DFT results

ωB97M-V//ωB97X-D3(BJ) predicts that gaseous SiH2(NMe2)2 (name: bis(dimethylamino)silane) (remark: not checked against measurements) has a vertical ionization energy of 8.29 eV and an adiabatic ionization energy of 7.69 eV.
r2SCAN-D4//ωB97X-D3(BJ) gives gaseous NbF5 (name: niobium pentafluoride) (remark: not checked against measurements) a vertical ionization energy of 13.97 eV, an adiabatic ionization energy of 13.21 eV, a vertical electron affinity of 0.81 eV, an adiabatic electron affinity of 1.54 eV and an anion vertical detachment energy of 2.10 eV.
ωB97M-V//ωB97X-D3(BJ) predicts that gaseous LaH3 (name: lanthanum trihydride) (remark: not checked against measurements) has a vertical ionization energy of 9.11 eV, an adiabatic ionization energy (the cation is rearranged) of 6.59 eV, a vertical electron affinity of 0.64 eV, an adiabatic electron affinity of 0.72 eV and an anion vertical detachment energy of 0.81 eV.
PBE0-D3(BJ)//ωB97X-D3(BJ) predicts that gaseous Ru(chd) (name: (1,3-cyclohexadiene)ruthenium) (remark: not checked against measurements) has a vertical ionization energy of 6.15 eV, an adiabatic ionization energy of 6.04 eV, a vertical electron affinity of 0.37 eV, an adiabatic electron affinity of 0.41 eV and an anion vertical detachment energy of 0.38 eV.
ωB97M-V//ωB97X-D3(BJ) gives gaseous GeF4(NMe3) (name: tetrafluoro(trimethylamine)germanium) (remark: not checked against measurements) a vertical ionization energy of 11.45 eV, an adiabatic ionization energy (the cation is in loosely held pieces) of 8.54 eV, an adiabatic electron affinity of 0.74 eV and an anion vertical detachment energy of 2.77 eV.
B2GP-PLYP-D3(BJ)//ωB97X-D3(BJ) gives gaseous WS2 (name: tungsten disulfide) (remark: not checked against measurements; a ground state's spin is unsure; spin-contaminated) a vertical ionization energy of 8.37 eV and an adiabatic ionization energy of 8.01 eV.
CCSD(T)//ωB97X-D3(BJ) gives gaseous BF(NH2)2 (name: diaminofluoroborane) a vertical ionization energy of 9.88 eV.
CCSD(T)//ωB97X-D3(BJ) gives gaseous SiFBr2 (name: dibromofluorosilyl radical) (remark: not checked against measurements) a vertical ionization energy of 9.09 eV, a vertical electron affinity of 2.01 eV, an adiabatic electron affinity of 2.98 eV and an anion vertical detachment energy of 3.76 eV.
B2GP-PLYP-D3(BJ)//ωB97X-D3(BJ) predicts that gaseous AlMe2(tBu) (name: (tert-butyl)dimethylaluminium) has a vertical ionization energy of 8.48 eV and an adiabatic ionization energy of 7.64 eV.
r2SCAN-D4//ωB97X-D3(BJ) gives gaseous Rh(CO)(CNMe) (name: carbonyl(methyl isocyanide)rhodium) (remark: not checked against measurements) a vertical ionization energy of 6.92 eV, a vertical electron affinity of 0.91 eV, an adiabatic electron affinity of 1.81 eV and an anion vertical detachment energy of 2.31 eV.
PBE0-D3(BJ)//ωB97X-D3(BJ) predicts that gaseous Ti(iPr)(OMe)3 (name: isopropyltrimethoxotitanium) (remark: not checked against measurements) has a vertical ionization energy of 7.98 eV, an adiabatic ionization energy of 7.15 eV, an adiabatic electron affinity of 0.26 eV and an anion vertical detachment energy of 1.03 eV.
B2GP-PLYP-D3(BJ)//ωB97X-D3(BJ) predicts that gaseous BeCl (name: beryllium monochloride) (remark: not checked against measurements) has a vertical ionization energy of 8.79 eV, an adiabatic ionization energy of 8.70 eV, a vertical electron affinity of 0.95 eV, an adiabatic electron affinity of 1.04 eV and an anion vertical detachment energy of 1.17 eV.
PBE0-D3(BJ)//ωB97X-D3(BJ) gives gaseous InH2Ph (name: dihydrido(phenyl)indium) (remark: not checked against measurements) a vertical ionization energy of 9.09 eV, an adiabatic ionization energy of 8.36 eV, a vertical electron affinity of 0.44 eV, an adiabatic electron affinity of 0.68 eV and an anion vertical detachment energy of 1.32 eV.
PBE0-D3(BJ)//ωB97X-D3(BJ) gives gaseous SiFBr2I (name: dibromofluoroiodosilane) a vertical ionization energy of 9.91 eV and an adiabatic ionization energy of 9.75 eV.
B2GP-PLYP-D3(BJ)//ωB97X-D3(BJ) gives gaseous RhMe3 (name: trimethylrhodium) (remark: not checked against measurements) a vertical ionization energy of 8.03 eV, an adiabatic ionization energy of 7.86 eV, an adiabatic electron affinity of 0.22 eV and an anion vertical detachment energy of 1.81 eV.
B2GP-PLYP-D3(BJ)//ωB97X-D3(BJ) gives gaseous Ir(O2CH)2 (name: bis(formato)iridium) (remark: not checked against measurements) a vertical ionization energy of 8.83 eV, an adiabatic ionization energy of 8.75 eV and a vertical electron affinity of 1.48 eV.
PBE0-D3(BJ)//ωB97X-D3(BJ) gives gaseous ZnEt(OEt) (name: ethoxo(ethyl)zinc) (remark: not checked against measurements) a vertical ionization energy of 9.01 eV and an adiabatic ionization energy of 8.63 eV.
ωB97M-V//ωB97X-D3(BJ) gives gaseous MnBr3 (name: manganese tribromide) (remark: not checked against measurements; spin-contaminated) a vertical ionization energy of 10.27 eV.
r2SCAN-D4//ωB97X-D3(BJ) gives gaseous CoO2 (name: cobalt dioxide) (remark: not checked against measurements; a ground state's spin is unsure) a vertical ionization energy of 10.44 eV, a vertical electron affinity of 3.00 eV and an adiabatic electron affinity of 3.13 eV.
r2SCAN-D4//ωB97X-D3(BJ) predicts that gaseous GaO(OH) (name: hydroxooxogallium) (remark: not checked against measurements) has a vertical ionization energy of 10.12 eV, an adiabatic ionization energy of 9.91 eV, a vertical electron affinity of 0.67 eV, an adiabatic electron affinity of 1.35 eV and an anion vertical detachment energy of 2.47 eV.
PBE0-D3(BJ)//ωB97X-D3(BJ) gives gaseous MoCp(allyl)(CO) (name: (allyl)(carbonyl)(cyclopentadienyl)molybdenum) (remark: not checked against measurements; a ground state's spin is unsure) a vertical ionization energy of 6.84 eV, an adiabatic ionization energy of 6.23 eV, a vertical electron affinity of 0.96 eV and an adiabatic electron affinity of 1.31 eV.
CCSD(T)//ωB97X-D3(BJ) predicts that gaseous RuEt (name: ethylruthenium) (remark: not checked against measurements; a species has a lower, rearranged form) has a vertical ionization energy of 7.27 eV, an adiabatic ionization energy (the cation is rearranged) of 6.70 eV, a vertical electron affinity of 0.80 eV and an adiabatic electron affinity of 0.83 eV.
ωB97M-V//ωB97X-D3(BJ) gives gaseous AlMe(iBu) (name: isobutyl(methyl)aluminium) (remark: not checked against measurements) a vertical ionization energy of 6.60 eV, a vertical electron affinity of 0.64 eV, an adiabatic electron affinity of 1.03 eV and an anion vertical detachment energy of 1.25 eV.
B2GP-PLYP-D3(BJ)//ωB97X-D3(BJ) gives gaseous AlH2(OEt) (name: ethoxodihydridoaluminium) (remark: not checked against measurements) a vertical ionization energy of 10.62 eV, an adiabatic ionization energy of 9.71 eV, an adiabatic electron affinity of 0.05 eV and an anion vertical detachment energy of 0.85 eV.
ωB97M-V//ωB97X-D3(BJ) predicts that gaseous InCl2(OCH2CF3) (name: dichloro(2,2,2-trifluoroethoxo)indium) (remark: not checked against measurements) has a vertical ionization energy of 10.86 eV, an adiabatic ionization energy of 9.87 eV, a vertical electron affinity of 0.70 eV, an adiabatic electron affinity of 2.36 eV and an anion vertical detachment energy of 3.56 eV.
B2GP-PLYP-D3(BJ)//ωB97X-D3(BJ) predicts that gaseous MeOH (name: methanol) has a vertical ionization energy of 11.04 eV and an adiabatic ionization energy of 10.72 eV.
CCSD(T)//ωB97X-D3(BJ) predicts that gaseous SiClBr2I (name: dibromochloroiodosilane) has a vertical ionization energy of 10.03 eV and an adiabatic ionization energy of 9.78 eV.
PBE0-D3(BJ)//ωB97X-D3(BJ) predicts that gaseous WO2Me (name: methyldioxotungsten) (remark: not checked against measurements) has a vertical ionization energy of 9.16 eV, an adiabatic ionization energy of 8.61 eV, a vertical electron affinity of 1.62 eV, an adiabatic electron affinity of 1.79 eV and an anion vertical detachment energy of 2.08 eV.
PBE0-D3(BJ)//ωB97X-D3(BJ) gives gaseous Mo(CO)3(PF3) (name: tricarbonyl(trifluorophosphine)molybdenum) (remark: not checked against measurements) a vertical ionization energy of 8.52 eV, an adiabatic ionization energy of 8.15 eV, a vertical electron affinity of 1.57 eV, an adiabatic electron affinity of 1.87 eV and an anion vertical detachment energy of 2.10 eV.
PBE0-D3(BJ)//ωB97X-D3(BJ) gives gaseous PdH(acac) (name: (acetylacetonato)hydridopalladium) (remark: not checked against measurements) a vertical ionization energy of 8.39 eV, an adiabatic ionization energy (the cation is rearranged) of 6.60 eV, a vertical electron affinity of 1.19 eV, an adiabatic electron affinity of 1.63 eV and an anion vertical detachment energy of 2.23 eV.
CCSD(T)//ωB97X-D3(BJ) gives gaseous P2 (name: diphosphorus) a vertical ionization energy of 10.68 eV.
PBE0-D3(BJ)//ωB97X-D3(BJ) gives gaseous TiCl4(OH2) (name: aquatetrachlorotitanium) (remark: not checked against measurements) a vertical ionization energy of 10.76 eV, an adiabatic ionization energy of 9.89 eV, a vertical electron affinity of 2.22 eV, an adiabatic electron affinity of 2.83 eV and an anion vertical detachment energy of 3.33 eV.